First-principles data

With r²SCAN+rVV10, we obtain for Na2GdI5 in C2/m a volume of 38.7 Å³ per atom.
Calculations on Tl3MgOF5 in I4mm with DFT (r2SCAN) yield a formation energy of -2.24 eV per atom.
With r²SCAN+rVV10, we obtain for ReP2H8Br6 in Fm-3m a formation energy of -0.30 eV per atom.
With DFT (r2SCAN), we obtain for Cu2ThO4 in I4_1/a a net magnetic moment of 0.00 μB per atom.
Calculations on KLaCd2S4 in R-3m with r²SCAN+rVV10 yield a formation energy of -1.45 eV per atom.
With DFT (r2SCAN), we obtain for Sr3Fe2RuO9 in P4/mmm a volume of 11.7 Å³ per atom.
With DFT (r2SCAN), we obtain for fergusonite LaNbO4 in C2/c a shear modulus of 39 GPa and a Young's modulus of 104 GPa.
With DFT (PBE), we obtain for HfB in C2/m a shear modulus of 141.7 GPa and a Young's modulus of 338 GPa.
With DFT (r2SCAN), we obtain for K2Au2In in Immm a formation energy of -0.32 eV per atom.
Calculations on Cu7O8 in Cmmm with DFT (r2SCAN) yield a volume of 11.3 Å³ per atom.
With r²SCANh, we obtain for PbGaIO6 in P312 a calculated least direct gap of 3.56 eV, a calculated band gap with spin-orbit coupling of 3.10 eV, a density of 6.69 g/cm³ and an energy above competing phases of -39 meV/atom.
Calculations on LiAgS in F-43m with r²SCAN+rVV10 yield a calculated band gap of 0.91 eV.
With r²SCAN+U, we obtain for CaB2O4 in P2_1 (spin-unpolarized) a density of 3.32 g/cm³. Experimentally, CaB2O4 (calciborite, Pccn) has a density of 2.89 g/cm³ (calculated from X-ray cell).
Calculations on IrSbTe in Pca2_1 with hybrid DFT (HSE06) yield a calculated least direct gap of 1.38 eV.
Calculations on CuGaTe2 in P-4m2 with r²SCAN+rVV10 yield a volume of 26.9 Å³ per atom.
With DFT (r2SCAN), we obtain for NiAs-type FeSb in P63/mmc a net magnetic moment of 0.00 μB per atom.
With DFT (PBE), we obtain for YWB2 in Pnma a shear modulus of 124.1 GPa and a Young's modulus of 305 GPa.
With DFT (r2SCAN), we obtain for Co5Pd in P4/nmm a volume of 11.7 Å³ per atom.
Calculations on K2NaAgF6 in Fm-3m with hybrid DFT (HSE06) yield a calculated least direct gap of 2.93 eV and a density of 3.42 g/cm³.
With DFT (r2SCAN), we obtain for KPS3 in R3m an electronic permittivity by r2SCAN of 3.55.
Calculations on Na8Cr7WO16 in P2/m with r²SCAN+U yield a formation energy of -2.21 eV per atom.
With DFT (r2SCAN), we obtain for TbSbS3 in Cmc2_1 a formation energy of -1.28 eV per atom.
With DFT (r2SCAN), we obtain for KCr3Se2S3 in C2/m a density of 4.04 g/cm³ and a cohesive energy of 3.89 eV/atom.
With DFT (PBE), we obtain for LiGd2RuO6 in P2_1/c a largest atomic moment of 6.76 μB and a magnetisation of 1.09 T.
Calculations on CsEu2Nb3O10 in P4/mmm with DFT (r2SCAN) (remark: the magnetic order is undecided) yield a net magnetic moment of 0.85 μB per atom.
Calculations on MoOsIr in Ama2 with DFT (r2SCAN) yield a formation energy of -0.15 eV per atom.
With r²SCAN+rVV10, we obtain for RbLiSiP2 in P4_222 a volume of 22.6 Å³ per atom.
Calculations on TaBO4 in I-4 with DFT (r2SCAN) yield a net magnetic moment of 0.00 μB per atom.
With DFT (r2SCAN), we obtain for ScFeCo5P4 in Amm2 a net magnetic moment of 0.27 μB per atom.
Calculations on FeNiP in Pnma with DFT (PBE) yield a formation energy of -0.49 eV per atom.
Calculations on CaZn(CO3)2 in R-3 with G₀W₀@r²SCAN yield a least direct gap by G0W0 from r2SCAN of 8.53 eV and an excess of the least direct gap over the band gap by G0W0 from r2SCAN of 1.00 eV.
With a test of r²SCAN+U's magnetic order (no splitting calculated), we obtain for CdNi2F7 in P2_1/c a mean altermagnetic splitting in HSE06 of 0.000 eV.